First-principles data

According to MACE-MPA-0 (machine-learned potential), a neutral Rh-site vacancy in Mg4RhNi (P4/mmm) (24-atom cell, from the pure elements) has a defect formation enthalpy ΔH_f of 1.5 eV.
At the r2SCAN meta-GGA level, a neutral Fe-site vacancy (site 2 of 3) in Fe2Ge3 (P-4c2) (40-atom cell, Ge-rich) shows a defect formation enthalpy ΔH_f of 1.6 eV.
According to r²SCAN+D3(BJ), a neutral Sc-on-Hf antisite in Sc2Hf2N3 (P-1) (28-atom cell, from the pure elements) has a defect formation enthalpy ΔH_f of -0.5 eV.
According to HSE06 hybrid DFT, a neutral Si-site vacancy in vanadium disilicide (I4/mmm) (27-atom cell, V-rich) (remark: doubtful: it includes the strain energy of another functional's geometry) has a defect formation enthalpy ΔH_f of 2.6 eV.